Mg3CdSe4 in P-43m, (210) surface, ending in half a plane of MgCd over 2 Se by r2SCAN+rVV10 -> energy of occupied surface states above the valence band maximum 0.35 eV, direction-averaged surface stress (tensile positive) 0.5 N/m
monoclinic hafnia, carbon–copper complex (C_O–Cu_i) by r2SCAN (remark: a level of C_O–Cu_i may be missing) -> metastable ε(3+/2+) − E_v 1.80 eV, metastable ε(2+/+) − E_v 1.82 eV, metastable ε(+/0) − E_v 1.57 eV
Ba2O5Sc2(100) in Pbam, O-terminated, with BaSc and O beneath, from the bulk band edges by HSE06 -> EA 0.6 eV
Bi2Hf2PdRu in I-42d, palladium vacancy (V_Pd), at the chemical potential limit most favorable to the defect by r2SCAN with HSE06 band edges -> energy of defect formation with the Fermi level at the gap centre 1.26 eV